Simulation summary

formula; space group; system; method; remark; result
otherwise H-covered Si(001)-2×1; -; reaction Si2H6(g) → Si2H5* + H* (dissociative adsorption) at the two atoms of one dimer (bare Ge and bare Ge), 2.36 nm² cell; transition-state theory on ωB97M-V//r2SCAN+rVV10; r2SCAN+rVV10 missed its lab check on barriers; "log10 of the number of barrier crossings per second per free site from the gas at 1 Torr, 400 °C 0.9; log10 of the number of barrier crossings per second per free site from the gas at 1 Torr, 600 °C 1.1; log10 of the number of barrier crossings per second per free site from the gas at 1 Torr, 800 °C 1.3; log10 of the number of barrier crossings per second per free site from the gas at 1 Torr, 1000 °C 1.5; base-10 logarithm of the rate constant (s⁻¹) at 400 °C, with the adsorbed state as the initial state 7.8; base-10 logarithm of the rate constant (s⁻¹) at 600 °C, with the adsorbed state as the initial state 8.7"
gaseous TiS; -; name: titanium monosulfide; ωB97M-V//ωB97X-D3(BJ); not checked against measurements; "vertical IP 7.05 eV; IP_ad 7.02 eV; EA_vert 1.42 eV"
the gas-phase dissociative electron attachment e⁻ + Ir(dmae) → Ir⁻ + dmae; -; dmae: 2-dimethylaminoethoxo; B2GP-PLYP-D3(BJ)//ωB97X-D3(BJ); not checked against measurements; thermochemical threshold at 0 K 2.15 eV
NH3 + F → NH2 + HF reaction with all species adsorbed on Ru(0001); -; -; harmonic transition-state theory on optB88-vdW//rev-vdW-DF2; "the same calculation in rev-vdW-DF2 missed its lab check on barriers; a lower minimum lies just before the saddle"; "log10 of the forward rate constant in site⁻¹ s⁻¹ at 200 °C and unit coverages 4.0; log10 of the forward rate constant in site⁻¹ s⁻¹ at 300 °C and unit coverages 5.4; log10 of the forward rate constant in site⁻¹ s⁻¹ at 400 °C and unit coverages 6.4"
rearranged form of fluorinated rutile TiO2(110), with terminal F and bridging F, after replacing 1.7 O per nm² by 2 F each; -; reaction O(surface) + 2 HF(g) → 2 F(surface) + H2O(g), 1.15 nm² cell; r2SCAN+rVV10; "not checked against measurements; a rebuilt layer, which a real surface needn't reach; sensitive to the slab's thickness"; "mean reaction energy between zero coverage and this coverage -1.12 eV; avg. reaction energy, initial coverage 0.9 nm⁻², final coverage as stated -1.03 eV"
ring cleavage of surface-bound cyclo[CCCH(O)CCHCH] to give the open-chain species CCHCHCCCHO* on Mo(111); -; -; RPBE//rev-vdW-DF2; not checked against measurements; ΔE of reaction with adsorbates at infinite separation -1.21 eV
low-density a-InGaZnO4 (ρ = 4.75 g/cm³); -; "Ga atom (bonded to 4 O; 3.55 Å from the defect) at interstitial H (charge -1; as H on metal; nearest metals Ga at 1.5 Å, Ga at 3.6 Å, Ga at 3.6 Å and Zn at 3.9 Å)"; LAK on r2SCAN geometries; "such values missed their lab check; a learned potential made the glass; usually not the lowest form at this charge"; NQCC C_Q for Ga-71 21.2 MHz
Σ3 (11-1)/(-1-15)[1-10] asymmetric tilt GB in RhAl with the CsCl structure; -; -; r2SCAN + Landauer transport; "this method missed its lab check on pure metals' clean boundaries; may not be converged"; "Sharvin-corrected specific resistance 3.97 fΩ m²; mean reflection coefficient for electrons arriving from the (11-1) grain 61.9 %; mean reflection coefficient for electrons arriving from the (-1-15) grain 65.0 %; area-normalized Landauer conductance 0.1598 ×10¹⁵ S/m²"
adlayer of atomic Al on Al-terminated θ-CuAl2(001); -; 1.46 nm² of surface per periodic cell; optB88-vdW//rev-vdW-DF2; "not checked against measurements; lies above a mixture of thinner and denser layers in rev-vdW-DF2"; "mean formation energy per adsorbate at 2.7 per nm², against Al(s) 0.06 eV; mean formation energy per adsorbate at 5.5 per nm², against Al(s) 0.02 eV; mean formation energy per adsorbate at 8.2 per nm², against Al(s) -0.02 eV"
m-hafnia; -; (H(i)–Si(Hf)) defect complex, charge 0, spin 1/2, about C1 symmetry, nucleus: Si with 3 O at 1.64 to 1.67 Å, part of the defect and with the most spin; r2SCAN on HSE06 geometries; "this charge is never the stable one; the isotropic part lacks core polarization"; "²⁹Si Fermi contact term -1100 MHz; b(²⁹Si) (A∥ = a + 2b) -55.3 MHz"
R3c LiNb0.364Ta0.636O3 with a 180° domain wall on (11-20); -; the Y wall, one random arrangement of 220 sites; PBEsol on r2SCAN+rVV10 geometries; not checked against measurements; "domain-wall energy 91 mJ/m²; mean barrier for uniform one-step translation of the domain wall without kinks or nuclei 24 mJ/m²"
β-Ga2O3 (C2/m) with 2.78% I occupancy of the O sublattice (N_I = 1.6×10²¹ cm⁻³); -; periodic array of neutral dopants, site beside 3 Ga (1 of them tetrahedral), at the undoped r2SCAN lattice, no spin-orbit coupling; LAK on r2SCAN geometries; "the same calculation in HSE06 missed its lab check; forms that distort the whole host were lower"; "a-axis optical mass m*_opt (undoped host, rigid bands, same electron concentration) 0.498 m_0; rigid-band electron optical mass along [010] of the dopant-free host at the same carrier concentration 0.478 m_0; m*_opt ⊥ ab (rigid-band model of the undoped host at the same electron density) 0.475 m_0"
Pb on pristine free-standing 1L h-BN (single atom); -; -; HSE06+rVV10 on r2SCAN+rVV10 geometries; the same calculation in r2SCAN+rVV10 missed its lab check; "Eb at the lowest-energy site, relative to the free atom (positive = bound) 0.51 eV; saddle-point energy for permeation relative to the free atom 10.45 eV"
the reaction SiH2I2* → SiH2I* + I* on Si/Ti-terminated C54-TiSi2(131) (axes a < b < c); -; -; rev-vdW-DF2; "this method missed its lab check; an adsorbate has partly split; it probably has a faster way to split"; activation barrier relative to the adsorbed reactant 0.08 eV
hexagonal La2O3; P-3m1; C on O's site, charge -1, spin 1/2, on the O site with 6 La at a mean 2.73 Å, about D3d symmetry; DFT-HSE06; -; "spin population summed over all C atoms 0.80 electrons; spin population summed over all La atoms 0.12 electrons; spin population summed over all O atoms 0.08 electrons"
gaseous Si(NCO)3⁻; -; singlet, anion of: tris(isocyanato)silicon; ωB97X-D3(BJ); -; ZPE correction 1.114 eV
gas-phase dissociation ZrCl4(py) → ZrCl3(py) + Cl; -; py: pyridine; r2SCAN-D4//ωB97X-D3(BJ); not checked against measurements; energy required to break the bond at T = 0 K 4.59 eV
amorphous InZnO_x (In/Zn = 1/5); -; "interstitial H (charge 0; as H on metal; nearest metals Zn at 1.7 Å, Zn at 1.7 Å, Zn at 2.6 Å, Zn at 2.8 Å and Zn at 2.9 Å)"; HSE06 on r2SCAN geometries; "not checked against measurements; a learned potential made the glass; this form is never the stable one in HSE06"; "standard deviation σ of the entire In, Ga and H hyperfine pattern in ESR 14.5 mT; RMS field spread σB of the whole In, Ga and H EPR hyperfine pattern about its center of gravity (largest single-nucleus contribution excluded) 3.5 mT; spin delocalization (participation ratio, fraction of the ~150-atom cell) 0.052"
gaseous SiH2(NH2); -; name: amidodihydridosilicon; B2GP-PLYP-D3(BJ)//ωB97X-D3(BJ); not checked against measurements; "vertical IP 7.55 eV; IP_ad 6.62 eV; EA_vert 0.12 eV; EA_adiab 0.85 eV; first VDE of the corresponding monoanion 1.60 eV"
amorphous InGaZnO_x (In/Ga/Zn molar ratio 1/3/2); -; "O atom (neighbours Ga at 1.89 Å (which has 5 O), In at 2.09 Å (5 O), In at 2.16 Å (4 O); 2.68 Å from the defect) at an O vacancy (charge +1; the missing O was bonded to 1 In and 2 Ga; nearest metals In at 2.1 Å, Ga at 2.1 Å, Ga at 2.8 Å, Ga at 3.2 Å and Ga at 3.3 Å)"; DFT-r2SCAN; "a learned potential made the glass; it may ionize in a larger cell; this form is never the stable one in HSE06"; "s-orbital spin population in the atom's PAW sphere 0.012 electrons; atomic p spin population (PAW sphere) 0.039 electrons"
amorphous Ta2O5 surface with an OH density of 4.7 nm⁻²; -; "reaction O-H* + Ru(tmm)(CO)3 → O-Ru(CO)3(tmm·H)* (Ru(tmm)(CO)3 = tricarbonyl(trimethylenemethane)ruthenium) at a full inhibitor layer of aniline (bound by aniline + OH* → C6H6N* + H2O; 3.9 per nm²), less one molecule per cell,, at a gas pressure of 10 Pa, in a 1.27 nm² simulation cell"; transition-state theory on ωB97M-V//r2SCAN+rVV10; "not checked against measurements; one patch of a glass that a learned potential made; the product can fall back, so it assumes a further step that takes 1 s; the slab has a lower form; with estimated vibrations"; "log₁₀ of the net reaction rate per surface site (s⁻¹) at 150 °C, side reactions ignored -8.2; log₁₀ of the net reaction rate per surface site (s⁻¹) at 250 °C, side reactions ignored -7.5; log₁₀ of the net reaction rate per surface site (s⁻¹) at 350 °C, side reactions ignored -8.5"
gas-phase dissociative ionization e⁻ + SnMe3(OSiMe3) → SnMe3 + OSiMe3⁺ (rearranged) + 2 e⁻; -; -; ωB97M-V//ωB97X-D3(BJ); not checked against measurements; thermochemical threshold at 0 K 10.29 eV
interstitial Cl in a stack of orthorhombic Hf0.5Zr0.5O2 between TiN(111) electrodes with 5.6 more O per nm²; -; 1.5 Å from the outermost atomic plane of the electrode at interface 1, 6.3×10¹³ cm⁻²; DFT-r2SCAN; "one site in one model; the defect moves or rebonds away from this site; the oxide holds a little charge at the Fermi level; only its sign was checked against measurements"; electron barrier shift (positive for an increase in effective work function) -0.06 eV
ZrAu4; Pnma, #62; r2SCAN cell and atomic positions, with c > a > b; DFT-r2SCAN; -; Fermi velocity averaged over the Fermi surface 5.50 ×10⁵ m/s
Ga + Ga system (two neutral atoms in free space); -; vs. Ecm, classical scattering on the repulsive part of V(r), lowest state found; scalar-relativistic CCSD(T); not checked against measurements; "σMT(E = 100 eV) 3.65 Å²; σMT(E = 300 eV) 2.33 Å²"
surface-bound SiClN(CH3)2 on silicon-terminated NiSi2(111); -; -; optB88-vdW//rev-vdW-DF2; the same calculation in rev-vdW-DF2 missed its lab check; ΔE_form against gas-phase CH4, NH3, SiH4, HCl and H2 -0.30 eV
thermal ALD of CoAl on Al/Co-terminated CoAl(110) from Co(iPr-dad)2, then Al(C2H5)3; -; doses: 10 Pa for 2 s then 100 Pa for 10 s, with 5 s purges, iPr-dad: 1,4-diisopropyl-1,4-diazabutadiene; a mean-field microkinetic model on r2SCAN+rVV10//rev-vdW-DF2 (worse than guessing on published processes); "this model missed its lab check; the model has no sink for the precursor's carbon, so any that stays limits growth; the slab's lower magnetic state isn't used; no growth of CoAl, with solid C favoured; that may be false, as this functional puts deposition too far uphill"; "net growth per cycle (GPC) of Al at 100 °C 0.00 atoms/nm²; net growth per cycle (GPC) of Co at 100 °C 0.00 atoms/nm²"
Ge-O bond breaking by H2O2(aq), without O-O scission, in GeO2 modeled as a GeF3-OGe(OH)3 cluster; -; 3 additional explicit water molecules, 1 M etchant, associative pathway, not the lowest path found; r2SCAN-D4/SMD//B3LYP-D4; "this method missed its lab check; rough, as a constrained structure stands in for a saddle"; Δ‡G at 25 °C (greatest increase from the reactants or any preceding local minimum) 42.8 kJ/mol
silicon; -; Pd(Si), charge -1, spin 1/2, about C1 symmetry, nucleus: Si with 3 Si at 2.34 to 2.37 Å and 1 Pd at 2.35 Å, 2.35 Å from the atom with the most spin; r2SCAN on HSE06 geometries; "not the lowest state that a search found; the ground state is unsure; rough, as it's sensitive to the k-mesh; the isotropic part lacks core polarization"; "²⁹Si Fermi contact term -130 MHz; b(²⁹Si) (A∥ = a + 2b) -18.8 MHz"
bare CoSi2(111) slab whose topmost trilayer is Si–Co–Si; -; Si atom (bonded to 2 H and 2 N, and to Co of the surface) of intact adsorbed SiH2(NMe2)2, adsorbate coverage of 0.91 per nm²; r2SCAN+rVV10; partly dissociated, with a bond stretched by over 18%; "d_Si-H 1.49 Å; d_Si-N 2.05 Å; adsorbate–substrate bond distance d(Si–Co) 2.36 Å; Δz above the uppermost heavy atom of the adsorbate-free surface 1.8 Å"
freestanding (111) film of cubic-phase CeO2 (fluorite, space group Fm-3m) with a thickness of 3 cation layers; -; clean surface; r2SCAN+rVV10; "the same calculation in HSE06 missed its lab check; the k-mesh can miss a band edge"; ionization energy (IE) from the bulk VBM to the mean vacuum level of the two faces 6.66 eV
one Pd atom on free-standing pristine monolayer 1H-WSe2, at 6% biaxial tension; -; -; r2SCAN+rVV10; "not checked against measurements; assumes that the spin changes freely"; permeation barrier across the sheet, referenced to the landing site 1.46 eV